A surface Hf atom (bonded to 6 O, and to N of the adsorbate; 0.8 Å below the adsorbate-free surface's top heavy atom; one of 2 alike) beside intact adsorbed SiH2(NHtBu)2 on bare m-HfO2(-111) surface (coverage 0.76 per nm²) was studied in PBEsol ΔSCF on r2SCAN+rVV10 geometries (remark: its lab check passed, but had no case like this; its calibration, in a metal, may not carry over; at best metastable, as a reacted form is lower; less sure for a transition metal in a compound), where its core-level Hf 4f7/2 binding energy (from the vacuum level of the adsorbate-free surface, calibrated to one measured line) equals 21.20 eV.